Within PBEsol, a neutral Ge vacancy in NbRu3Ge2 in P4/mmm (24-atom cell, from the pure elements) is found to have an E$_{form}$ of 1.9 eV.